According to PBEsol on r2SCAN+rVV10 geometries, an anatase cell of 8 TiO2 units with 2 Ga and 1 Mo occupying Ti positions (lowest arrangement found, stress-free, space group Cm, the ideal anatase cell's axes a ≤ b) (remark: not checked against measurements) has a mean Born effective charge of Mo along a of 6.72 e, a mean Born effective charge of Mo along b of 6.91 e, a mean Born effective charge of Mo along c of 7.01 e, a mean Born effective charge of O along a of -2.91 e, a mean Born effective charge of O along b of -2.88 e and a mean Born effective charge of O along c of -2.59 e.